cobalt monoboride (Cmcm) by DFT (r2SCAN) -> longest distance from B to its first shell of neighbours 2.123 Å
CGa$_{2}$Ru$_{2}$Y (P4/mmm) by PET-OMat-S (machine-learned potential) -> elastic constant C44 65.42 GPa, Poisson's ratio (Hill average) 0.256, longitudinal speed of sound in a polycrystal 5.920 km/s, transverse speed of sound in a polycrystal 3.388 km/s, elastic Debye temperature 449.8 K
CsKMnF2Cl4 (I-4m2) by hybrid DFT (HSE06) -> highest zone-centre vibration of the computed cell 642.1 cm⁻¹, largest spin moment on one atom 2.828 μB
cubic AlH$_{6}$K$_{2}$Li by DFT (LDA) (remark: without LO-TO splitting) -> highest zone-center phonon frequency 1507 cm⁻¹
Cs$_{3}$HO$_{4}$Se (P$\bar{4}$3m) by hybrid DFT (HSE06) -> calculated smallest direct gap 3.888 eV
B19 PtTi (Pmma), uniaxial [001] strain of +3% by DFT (PBEsol) -> lowest optical phonon at the zone centre (negative if imaginary) 64.74 cm⁻¹
ClSbSe (C2/m) by r²SCAN+D3(BJ) -> lattice constant a 6.917 Å, lattice constant b 3.995 Å, lattice constant c 12.45 Å, density 4.640 g/cm³, mean distance to the nearest neighbour 2.803 Å, mean distance from Cl to its 3 nearest neighbours 2.855 Å
B2 MgY (Pm-3m) by DFT (LDA) (remark: without LO-TO splitting) -> highest zone-center phonon frequency 234 cm⁻¹